hexagonal SrAuGe (space group P6̄m2, hexagonal) | r²SCAN | electronic density of states near the Fermi level (within about 0.2 eV): 0.430 states/eV per atom | mean carrier speed at the Fermi energy: 6.505 10⁵ m/s